crystal	space group	system	theory	result
Au2 Bi2 In1 Sb1	Cm	-	optB88-vdW	density of states within about 0.4 eV of the Fermi energy 0.404 states/eV per atom
S2 Se1 Y2	Immm	(100) surface plane, 12.0 Å film	DFT-r2SCAN	EA 3.15 eV
Bi2 Cs1 Pt1 Rb1	Cmcm	-	PET-OMat-S (machine-learned potential)	K0 14 GPa
La2 Pd5 Si2	P4/mmm	Pd_{La}^0 defect (12-fold site), 36-atom cell, from the pure elements	DFT-PBEsol	energy of formation 2.66 eV
Ca4Ga2Al	R-3m	(0001) surface, 16.7 Å film	DFT-r2SCAN	density of states within about 0.2 eV of the Fermi energy 0.474 states/eV per atom
CrNbCN	P4/mmm	H substituting for N, 1 in 8	PBEsol+DMFT	maximum long-time d-shell magnetic moment in the paramagnetic phase 2.602 μB; max. instantaneous d moment 3.031 μB
Cu2 Hf1 Pd5	C2/m	V_{Cu}^0 defect, 32-atom cell	optPBE-vdW	density of states within about 0.4 eV of the Fermi energy 0.291 states/eV per atom
O1 Y3 Zr1	Pm-3m	V_{Zr}^0 defect, 40-atom cell, from the pure elements	DFT-PBEsol	energy of formation 0.94 eV